Simulation summary

We ran r²SCAN ΔSCF on r²SCAN+rVV10 geometries on a surface O atom (bonded to 2 H and Zn; donating an H bond to O, donating an H bond to S; 0.6 Å above the adsorbate-free surface's top heavy atom) beside reacted EtSH (split into C2H5S (on Zn) and H (on O)) on ZnO(0001) (wurtzite, hydroxylated, 5.6 bridging OH/nm²) (adsorbate coverage of 0.92 per nm²) (remark: its lab check passed, but had no case like this; the slab has an unscreened polarization field; other products may be lower) and found that its final-state (screening) part of the O 1s shift (relative to the substrate's own line) is 1.57 eV.
When an O atom (bonded to 1 Zr at 1.89 Å and 1 Hf at 1.94 Å with an angle of 124°; 5.1 Å from the defect's centre; 0.1 Å into the orthorhombic Hf0.5Zr0.5O2 from the interface) at an O vacancy (charge 0; 0.7 Å into the amorphous SiO2 from the interface) in a stack of orthorhombic-phase (100) Hf0.5Zr0.5O2 on top of a-SiO2 is calculated with PBEsol ΔSCF on HSE06 geometries (remark: atoms' shifts narrowly missed their lab check; one small model of the interface; the alloy is an ordered stand-in; atoms move off their sites), the final-state (screening) part of the O 1s shift (relative to the same atom without the defect) is -0.55 eV.